{"formula": "BaPbLaPO6", "sg": "F-43m", "xc": "PBEsol", "mean electronic dielectric constant ε_∞": 5.765, "orientationally averaged refractive index in the long-wavelength limit": 2.401, "birefringence Δn (n_e − n_o)": 0.000}
{"formula": "ordered GaP0.5Sb0.5", "sg": "I-42d", "xc": "r2SCAN+D3(BJ)-ATM", "mean electronic dielectric constant ε_∞": 12.08, "orientationally averaged refractive index in the long-wavelength limit": 3.476}